DFT results

crystal  symmetry  case  method  result
InGa2AlP2As2  Cm  -  PBEsol  calculated energy gap 0.85 eV
NbNiGe  I4/mmm  -  SOGGA11  volume per atom 15.0 Å³ per atom
ordered BeCdS$_{1.5}$Te$_{0.5}$  R3m  -  r2SCAN  electron band mass 0.23 m0
ordered Ga$_{0.25}$Al$_{0.75}$As$_{0.5}$P$_{0.25}$Sb$_{0.25}$  Pm  +1% biaxial strain in the (001) plane, other dimensions held  PBEsol  lowest Γ-point phonon frequency excluding acoustic modes (imaginary reported as negative) 52.33 cm-1